Calculated properties

Formula & Symmetry & System & Functional & Result \\
\hline
MoSnS$_4$ & P$\bar{6}$m2, no. 187 & -0.75% equibiaxial strain in (0001) & LDA & lowest optical-branch frequency at the BZ center (negative for an imaginary mode) 38.94 cm⁻¹ \\
3R-InSe & - & at 4.5 gigapascals & PET-OMAD-S+D3(BJ) (machine-learned potential) & average volume per atom 24.8 Å³ per atom \\
CsFe2SiAs & I4mm & spins ferromagnetic & PBEsol & cell parameter a 3.675 Å; length of lattice vector c 15.47 Å; calculated density 5.525 g/cc; avg. NN distance r$_{NN}$ 2.551 Å \\
SnTiS$_4$ & Imma, no. 74 & - & PBE & cell parameter a 6.980 Å; b-axis lattice constant 7.435 Å; length of lattice vector c 10.38 Å; calculated density 3.633 g/cc; avg. NN distance r$_{NN}$ 2.482 Å; minimum distance from Sn to its nearest neighbors 2.572 Å \\
ScHfLaKO$_6$ & F$\bar{4}$3m, no. 216 & - & PBEsol & computed band-gap energy 0.00 eV \\
ScCu2GaO4 & C2/m & - & LDA & computed lowest direct band-gap energy E$_{dir}$ 1.422 eV \\
rutile SnO$_2$ & - & -1.5% uniaxial deformation along [100] & rigid-ion Morse (force field) & strain energy per atom 1.486 meV atom⁻¹; axial stress under uniaxial loading (tensile positive) -2.631 GPa \\
AlWHfC & P$\bar{6}$m2, no. 187 & at 4 gigapascals & PET-OMat-S (machine-learned potential) & average volume per atom 14.5 Å³ per atom \\